Compound; Symmetry; Functional; Result
Ga5P3Te3(120); Pmm2; DFT-r2SCAN; surface energy per unit area 0.57 J m-2
BeCu3; P4/mmm; the RPA on formation and cohesion (on r²SCAN's orbitals); "random-phase-approximation (RPA) formation energy -0.03 eV atom⁻¹; cohesive energy E_coh from ACFDT-RPA 3.27 eV atom⁻¹"